formula, symmetry, case, theory, remark, result
AlCu3Ag4, No. 156, -, vdW-DF3-opt2, -, electronic density of states near the Fermi level (within about 0.4 eV) 0.288 states/eV per atom
K2NaCdF6, I4/m, "neutral F vacancy (2-fold site), 30-atom cell", r2SCAN+SOC, "doubtful: the average over energy may be far from the value at the Fermi level itself, and can even change the other way", electronic density of states near the Fermi level (within about 0.4 eV) 0.476 states/eV per atom
InIr8La3, No. 8, "Ru_Ir (site 2 of 4), sublattice concentration 1/24", DFT (PBEsol), -, electronic density of states near the Fermi level (within about 0.4 eV) 0.936 states/eV per atom
D022 Al3Nb, -, "substitutional vanadium on the Al site (site 2 of 2), sublattice concentration 1/27", DFT (PBEsol), -, electronic density of states near the Fermi level (within about 0.4 eV) 0.300 states/eV per atom; spin polarization around the Fermi energy 17.37 %; net spin magnetization integrated over the cell 1.087 Bohr magnetons; maximum spin magnetic moment on a single atom 0.892 Bohr magnetons